Simulation summary

crystal  symmetry  case  theory  quadrupole coupling constant CQ(²⁷Al) [MHz]  ∫(ρ↑ − ρ↓) dV over the atom's Voronoi cell [electrons]
α-Al2O3  R-3c  magnesium substitutional on aluminum complexed with interstitial hydrogen, charge +2, spin 1, about C1 symmetry, nucleus: Al with 6 O at 1.83 to 2.00 Å, 3.26 Å from the atom with the most spin  PBEsol on HSE06 geometries  -2.48  -0.005